compound  space group  system  method  remark  E_form [eV per atom]  experiment
Ir3 Mn1 O8  R-3m, rhombohedral  -  GAM  doubtful: it includes the strain energy of another functional's geometry  -0.48  -
Hg3Zn2Se5  R3m  -  DFT-r2SCAN  -  -0.45  -
Al1 C2 Pb1 Sc4  P-6m2, hexagonal  -  r2SCAN-L  -  -0.64  -
Co1 Fe3 Ni4  Cmm2, orthorhombic  -  DFT-PBEsol  -  -0.01  -
Cu3 Fe6 Ni2 Pd1  P4/mmm, tetragonal  -  DFT-PBEsol  -  0.08  -
Al5 Ga2 P7  R3m, rhombohedral  -  DFT (LDA)  doubtful: it includes the strain energy of another functional's geometry  -0.55  -
Ir1 Ru6  R-3m, rhombohedral  -  PET-OMAD-S (machine-learned potential)  -  0.08  -
PbCu2O2  I41/amd  -  DFT-PBEsol  -  -0.64  -
ordered Hf0.5Zr0.5NbGa  P4/nmm, tetragonal  -  DFT (LDA)  doubtful: it includes the strain energy of another functional's geometry  -0.43  -
Fe1 P2 Sr1 V1  I-4m2, tetragonal  -  PET-OMat-S (machine-learned potential)  -  -0.81  -
Al5 As2 N2 Sb1  Cm, monoclinic  -  DFT-HSE06  doubtful: it includes the strain energy of another functional's geometry  -0.55  -
Bi2 W1  I4/mcm, tetragonal  -  SevenNet-l3i5 (machine-learned potential)  doubtful: it relaxed to a cell whose proportions differ from the given one's by over 8%  0.58  -
Ag2 Cu4 Mo1 Ti1  P-4m2, tetragonal  -  DFT-PBEsol  -  0.42  -
Hf5 Pd3  P4/mmm, tetragonal  -  DFT-r2SCAN  -  -0.55  -
NaHSe  P4/nmm  -  optB88-vdW  -  -0.68  NaHSe (phase not stated): formation enthalpy = -27.8 kcal/mol (298 K)
AuSbO2  R-3m  -  MACE-MPA-0 (machine-learned potential)  -  -0.74  -
Mn1 Se4 Si1 Tl2  I-42m, tetragonal  -  r2SCAN+rVV10  -  -0.65  -
BeZnSnGeP4  Ama2  -  PET-MAD-S 1.6 (machine-learned potential)  -  -0.25  -
Al5 As1 Ga1 Sb5  P1, triclinic  -  DFT-PBEsol  -  -0.16  -
Co1 Hg1 Ni2  P4/mmm, tetragonal  -  RPA@PBEsol  doubtful: it includes the strain energy of another functional's geometry  0.14  -
ordered Al0.625Ga0.375Sb0.5As0.5  Cm, monoclinic  -  DFT-HSE06  -  -0.21  -
MoNiCu5  Cm  -  PET-OMat-S (machine-learned potential)  -  0.15  -
ordered SnS0.5Se1.5  C2/m, monoclinic  ordered C2/m structure with 46% unlike-atom pairs  r2SCAN+D3(BJ)-ATM  -  -0.36  -
PtPdV6Si4  Pm  -  DFT-PBEsol  -  -0.48  -
CaCoS2O8  C2/m  -  DFT-PBEsol  -  -1.76  -
ordered Cs2PdTe1.5Se0.5  Cmc21, orthorhombic  ordered Cm structure with 50% unlike-atom pairs  DFT-HSE06  -  -0.99  -
C14H4Te12  P-1, triclinic  -  r2SCAN+D3(BJ)  -  0.63  -
Al1 B2 N3  P63/m, hexagonal  -  RPA@r2SCAN  -  -1.09  -
ZrTiSSe3  Pm  -  r2SCAN+rVV10  -  -1.49  -
CoRhNiAg  Cmm2  -  optPBE-vdW  doubtful: it includes the strain energy of another functional's geometry  0.33  -
Bi3 Sc1 Se2 Te4  Imm2, orthorhombic  -  DFT-PBEsol  -  -0.32  -
cerium disulfide (CeS2)  P4/nmm, tetragonal  -  DFT-HSE06  doubtful: it includes the strain energy of another functional's geometry  -1.90  CeS2 (phase not stated): formation enthalpy = -153.9 kcal/mol (298 K)